{"compound": "CoPt0.75Sn0.25F6", "space_group": "R-3", "system": "configurationally random alloy", "method": "r2SCAN+U", "avg. NN spacing (Pt–F) [Å]": 1.95, "avg. NN spacing (Sn–F) [Å]": 1.97}
{"compound": "Co0.254Rh0.746", "space_group": "Fm-3m", "system": "configurationally random alloy", "method": "r2SCAN meta-GGA", "average NN distance d(Co–Co) [Å]": 2.60, "avg. NN spacing (Co–Rh) [Å]": 2.64, "average NN distance d(Rh–Rh) [Å]": 2.67}
{"compound": "Cr0.75Ni0.25B", "space_group": "Cmcm", "system": "random alloy", "method": "r2SCAN meta-GGA", "avg. NN spacing (Cr–B) [Å]": 2.18, "avg. NN spacing (Ni–B) [Å]": 2.17}
{"compound": "Nb0.25Ta0.75S2", "space_group": "P6_3/mmc", "system": "configurationally random alloy", "method": "r2SCAN+rVV10", "avg. NN spacing (Nb–S) [Å]": 2.48, "avg. NN spacing (Ta–S) [Å]": 2.47}
{"compound": "Sc0.369Y0.631N", "space_group": "Fm-3m", "system": "configurationally random alloy", "method": "r2SCAN meta-GGA", "avg. NN spacing (Sc–N) [Å]": 2.34, "avg. NN spacing (Y–N) [Å]": 2.41}
{"compound": "AgIn0.625Ga0.375Se2", "space_group": "I-42d", "system": "random alloy", "method": "r2SCAN+rVV10", "avg. NN spacing (In–Se) [Å]": 2.59, "avg. NN spacing (Ga–Se) [Å]": 2.42}
{"compound": "AgInTe0.2Se1.8", "space_group": "I-42d", "system": "random alloy", "method": "r2SCAN+rVV10", "avg. NN spacing (Ag–Te) [Å]": 2.76, "avg. NN spacing (Ag–Se) [Å]": 2.64, "avg. NN spacing (In–Te) [Å]": 2.77, "avg. NN spacing (In–Se) [Å]": 2.60}
{"compound": "Pt0.5Ni0.5Te2", "space_group": "P-3m1", "system": "configurationally random alloy", "method": "r2SCAN+rVV10", "avg. NN spacing (Pt–Te) [Å]": 2.69, "avg. NN spacing (Ni–Te) [Å]": 2.60}
{"compound": "Mo0.619Cr0.381Si2", "space_group": "P6222", "system": "random alloy", "method": "r2SCAN meta-GGA", "avg. NN spacing (Mo–Si) [Å]": 2.59, "avg. NN spacing (Cr–Si) [Å]": 2.55}
{"compound": "Sr4Ir0.75Rh0.25O6", "space_group": "R-3c", "system": "random alloy", "method": "r2SCAN meta-GGA", "avg. NN spacing (Ir–O) [Å]": 2.04, "avg. NN spacing (Rh–O) [Å]": 2.10}
{"compound": "YV0.25Cr0.75O3", "space_group": "Pnma", "system": "random alloy", "method": "r2SCAN+U", "avg. NN spacing (V–O) [Å]": 2.01, "avg. NN spacing (Cr–O) [Å]": 1.99}
{"compound": "Gd2SnRuO7", "space_group": "Fd-3m", "system": "configurationally random alloy", "method": "r2SCAN meta-GGA", "avg. NN spacing (Sn–O) [Å]": 2.06, "avg. NN spacing (Ru–O) [Å]": 2.01}
{"compound": "Nb3Te0.25Sb0.75", "space_group": "Pm-3n", "system": "configurationally random alloy", "method": "r2SCAN meta-GGA", "avg. NN spacing (Nb–Te) [Å]": 2.95, "avg. NN spacing (Nb–Sb) [Å]": 2.95}
{"compound": "Ni3Si0.25Ga0.75", "space_group": "Pm-3m", "system": "configurationally random alloy", "method": "r2SCAN meta-GGA", "avg. NN spacing (Ni–Si) [Å]": 2.46, "avg. NN spacing (Ni–Ga) [Å]": 2.50}
{"compound": "W0.949Hf0.051S2", "space_group": "R3m", "system": "random alloy", "method": "r2SCAN+rVV10", "remark": "The semilocal gap was 0.12 eV narrower at other k-points than at the end members' valleys, so the gap is too wide by about that", "avg. NN spacing (W–S) [Å]": 2.41, "avg. NN spacing (Hf–S) [Å]": 2.50}
{"compound": "Bi1.5Ru0.5Te3", "space_group": "R-3m", "system": "configurationally random alloy", "method": "r2SCAN+rVV10", "avg. NN spacing (Bi–Te) [Å]": 3.15, "avg. NN spacing (Ru–Te) [Å]": 2.73}
{"compound": "Cu1.917Ag1.083PSe4", "space_group": "Pmn2_1", "system": "configurationally random alloy", "method": "r2SCAN meta-GGA", "avg. NN spacing (Cu–Se) [Å]": 2.42, "avg. NN spacing (Ag–Se) [Å]": 2.64}
{"compound": "Zr0.762Ti0.238Te2", "space_group": "P-3m1", "system": "configurationally random alloy", "method": "r2SCAN+rVV10", "avg. NN spacing (Zr–Te) [Å]": 2.90, "avg. NN spacing (Ti–Te) [Å]": 2.80}
{"compound": "Ba2Mg0.25Zn0.75TeO6", "space_group": "Fm-3m", "system": "configurationally random alloy", "method": "r2SCAN meta-GGA", "avg. NN spacing (Mg–O) [Å]": 2.13, "avg. NN spacing (Zn–O) [Å]": 2.13}
{"compound": "Sb1.917Rh0.083Te3", "space_group": "R-3m", "system": "random alloy", "method": "r2SCAN+rVV10", "avg. NN spacing (Sb–Te) [Å]": 3.08, "avg. NN spacing (Rh–Te) [Å]": 2.72}
{"compound": "W0.75Rh0.25O2", "space_group": "P4_2/mnm", "system": "configurationally random alloy", "method": "r2SCAN+U", "avg. NN spacing (W–O) [Å]": 2.02, "avg. NN spacing (Rh–O) [Å]": 2.05}
{"compound": "Cu3As0.75Fe0.25S4", "space_group": "I-42m", "system": "configurationally random alloy", "method": "r2SCAN meta-GGA", "avg. NN spacing (As–S) [Å]": 2.26, "avg. NN spacing (Fe–S) [Å]": 2.24}
{"compound": "Ba0.257Ca0.743F2", "space_group": "Fm-3m", "system": "configurationally random alloy", "method": "r2SCAN meta-GGA", "avg. NN spacing (Ba–F) [Å]": 2.60, "avg. NN spacing (Ca–F) [Å]": 2.40}
{"compound": "Ge0.756Cd0.244Te", "space_group": "R3m", "system": "configurationally random alloy", "method": "r2SCAN+rVV10", "avg. NN spacing (Ge–Te) [Å]": 3.01, "avg. NN spacing (Cd–Te) [Å]": 3.04}
{"compound": "MoSe1.25S0.75", "space_group": "P63/mmc", "system": "random alloy", "method": "r2SCAN+rVV10", "avg. NN spacing (Mo–Se) [Å]": 2.53, "avg. NN spacing (Mo–S) [Å]": 2.41}
{"compound": "SrNb0.75Ti0.25O3", "space_group": "Pm-3m", "system": "configurationally random alloy", "method": "r2SCAN meta-GGA", "avg. NN spacing (Nb–O) [Å]": 2.02, "avg. NN spacing (Ti–O) [Å]": 1.99}
{"compound": "Sc0.5Mn0.5Se", "space_group": "Fm-3m", "system": "configurationally random alloy", "method": "r2SCAN meta-GGA", "avg. NN spacing (Sc–Se) [Å]": 2.74, "avg. NN spacing (Mn–Se) [Å]": 2.71}
{"compound": "LaSb0.489P0.511", "space_group": "Fm-3m", "system": "random alloy", "method": "r2SCAN+rVV10", "avg. NN spacing (La–Sb) [Å]": 3.21, "avg. NN spacing (La–P) [Å]": 3.08}
{"compound": "ZnSn0.25Si0.75P2", "space_group": "I-42d", "system": "configurationally random alloy", "method": "r2SCAN meta-GGA", "avg. NN spacing (Sn–P) [Å]": 2.49, "avg. NN spacing (Si–P) [Å]": 2.27}
{"compound": "Ti0.233Ta0.767C", "space_group": "Fm-3m", "system": "configurationally random alloy", "method": "r2SCAN meta-GGA", "avg. NN spacing (Ti–C) [Å]": 2.21, "avg. NN spacing (Ta–C) [Å]": 2.22}
{"compound": "Ni0.625Mg0.375MoO4", "space_group": "P2/c", "system": "random alloy", "method": "r2SCAN+U", "avg. NN spacing (Ni–O) [Å]": 2.06, "avg. NN spacing (Mg–O) [Å]": 2.08}
{"compound": "Ga0.75V0.25N", "space_group": "P63mc", "system": "random alloy", "method": "r2SCAN meta-GGA", "avg. NN spacing (Ga–N) [Å]": 1.95, "avg. NN spacing (V–N) [Å]": 1.98}